DFT results

ordered Hf0.8Ti0.2S2 (#164), Ti-site Sb (Sb_Ti), 1 in 4 | HSE06+D3(BJ) (remark: doubtful) | net spin moment of the cell: 0.500 μB | largest spin moment on one atom: 0.079 μB
corundum-type Ti2O3 (R-3c), Sb substituting for Ti, 1 in 16 | r2SCAN+D3(BJ)-ATM (remark: doubtful: it includes the strain energy of another functional's geometry) | substitution energy: 6.95 eV
FeGa3 (P42/mnm), Rh substituting for Fe, 1 in 8 | DFT (r2SCAN) (remark: doubtful) | net spin moment of the cell: 1 μB | largest spin moment on one atom: 0.956 μB
Rb2NbBr2I4 (#12) | DFT (r2SCAN) (remark: doubtful: a missing or small moment may come from starting with too little spin, or none) | density of states within about 0.2 eV of the Fermi level: 1.001 states/eV per atom